DFT results

At the PBE0-D3(BJ) level, the gas-phase reaction AgH → Ag + H shows an Ag-H bond distance to the departing ligand in the reactant complex of 1.624 Å, a total bond order to the leaving ligand (Wiberg-Mayer analysis) of 0.94, a relaxed stretching force constant of the bond being broken of 182 N/m, a QTAIM charge of the leaving ligand in the reactant of -0.18 e and a non-ZPE-corrected dissociation energy to fragments in their unrelaxed geometries of 221 kJ mol⁻¹.